Computed values

Crystal; Case; Functional; Remark; Result
amorphous InGaZnO4 generated with a cooling rate of 270 K/ps; "O atom (neighbours Zn at 1.92 Å (which has 4 O), Zn at 1.95 Å (4 O), Zn at 1.99 Å (4 O), Zn at 2.03 Å (4 O); 3.13 Å from the defect) at an O vacancy (charge +2; the missing O was bonded to 2 In and 2 Zn; nearest metals In at 2.2 Å, In at 2.4 Å, Zn at 2.7 Å, Zn at 2.9 Å and Zn at 3.1 Å)"; HSE06 on r2SCAN geometries; "such values missed their lab check; a learned potential made the glass"; "C_Q(¹⁷O) 1.08 MHz; EFG asymmetry parameter η 0.50"
amorphous oxide with a metal composition of In:Ga:Zn = 3:1:1; O atom (bonded to 3 In at 2.09 to 2.10 Å), no defects, quench #3; LAK on r2SCAN geometries; "such values missed their lab check; a learned potential made the glass"; C_Q(¹⁷O) 5.01 MHz
amorphous oxide with a metal composition of In:Ga:Zn = 1:1:4; "O atom (bonded to 2 Ga and 1 Zn; to 1 Ga and 2 Zn without the defect; 2.17 Å from the defect) at an O vacancy holding two H (charge 0; as two H on metals; the missing O was bonded to 2 Ga and 1 Zn; nearest metals Zn at 1.9 Å, Ga at 1.9 Å, Ga at 2.1 Å, Ga at 3.0 Å and Ga at 3.1 Å)"; LAK on r2SCAN geometries; "such values missed their lab check; a learned potential made the glass; includes a lasting rearrangement of the glass"; C_Q(¹⁷O) 4.54 MHz
amorphous oxide with a metal composition of In:Ga:Zn = 2:2:1; "O atom (bonded to 3 In and 1 Ga; 2.94 Å from the defect) at interstitial H (charge +1; as a hydroxyl; nearest metals Ga at 2.3 Å, Ga at 2.5 Å, Ga at 2.5 Å, In at 2.6 Å and Zn at 3.0 Å)"; LAK on r2SCAN geometries; "such values missed their lab check; a learned potential made the glass"; C_Q(¹⁷O) 2.43 MHz
amorphous Ga2O3; O atom (bonded to 3 Ga at 1.89 to 1.94 Å) (the lower in coupling of 2 such), no defects, quench #3; r2SCAN with semicore states; "such values missed their lab check; a learned potential made the glass"; C_Q(¹⁷O) 5.49 MHz
In-Ga-O in the amorphous phase (In:Ga at. ratio 1:1); "O atom (bonded to 1 In and 2 Ga; 2.62 Å from the defect) at an O vacancy (charge 0; the missing O was bonded to 3 Ga; nearest metals Ga at 1.5 Å, Ga at 1.7 Å, Ga at 2.5 Å, In at 3.0 Å and Ga at 3.3 Å)"; HSE06 on r2SCAN geometries; "such values missed their lab check; a learned potential made the glass"; C_Q(¹⁷O) 4.68 MHz
amorphous oxide with a metal composition of In:Ga:Zn = 1:3:2; "O atom (bonded to 1 In, 2 Ga and 1 Zn; 3.58 Å from the defect) at an O vacancy holding one H (charge +1; as H on metal; the missing O was bonded to 3 Ga and 1 Zn; nearest metals Ga at 1.8 Å, Ga at 2.2 Å, Ga at 2.3 Å, Zn at 2.3 Å and Ga at 2.9 Å)"; LAK on r2SCAN geometries; "such values missed their lab check; a learned potential made the glass"; C_Q(¹⁷O) 2.84 MHz
amorphous In-Ga-Zn oxide (In:Ga:Zn = 5:1:6); "O atom (bonded to 4 In; 3.31 Å from the defect) at an O vacancy holding two H (charge 0; as two H on metals; the missing O was bonded to 1 In and 3 Zn; nearest metals Zn at 1.9 Å, Zn at 1.9 Å, In at 2.1 Å, Zn at 2.2 Å and In at 3.6 Å)"; r2SCAN; "such values missed their lab check; a learned potential made the glass"; "C_Q(¹⁷O) 2.17 MHz; EFG asymmetry parameter η 0.33"